diffusion of Ge along the Σ11 (113)[1-10] symmetric tilt GB in fcc Ir by PBEsol (remark: the same calculation in r2SCAN missed its lab check) -> Em of the Ge–vacancy complex on Ir sites, ∥ [1-10] 1.61 eV, Em of the Ge–vacancy complex on Ir sites, ∥ [33-2] 2.47 eV